DFT results

r2SCAN predicts that an In atom (neighbours O at 2.13, 2.14, 2.21, 2.23 and 2.30 Å; nearest metal Zn at 2.90 Å; 2.03 Å from the defect) with the most spin in its sphere at an O vacancy (charge +1; the missing O was bonded to 2 In, 1 Ga and 1 Zn; nearest metals Zn at 1.8 Å, In at 2.0 Å, Ga at 2.1 Å, In at 3.1 Å and Ga at 3.6 Å) in amorphous InGaZnO4 cooled from the melt at 3 K/ps (remark: a learned potential made the glass; it may ionize in a larger cell; this form is never the stable one in HSE06) has a local s spin magnetization inside the PAW sphere of 0.079 electrons, a p-orbital spin population in the atom's PAW sphere of 0.064 electrons and a d-orbital spin population in the atom's PAW sphere of 0.009 electrons.